Simulation summary

Compound	Space group	Theory	E_form [eV atom⁻¹]
Ba₂Sr₄Al₃Sb₃O₁₈	P3̄m1	r2SCAN	-2.73
MgGeN₂	P6̄	r2SCAN	-0.56
LuAu3O6	C2/m	r2SCAN	-1.04
Zr-In compound Zr₈In	I4/mmm	r2SCAN	-0.10
HfZr4Ge3	I4/mcm	r2SCAN	-0.80
Sc₂HfO₄S	R3̄m	r2SCAN	-3.47
Ti₁₀GaSb₆ (titanium gallium antimonide)	P3̄1m	r2SCAN	-0.58
Zn₁₁SnTe₈Se₄	P1	r2SCAN+rVV10	-0.55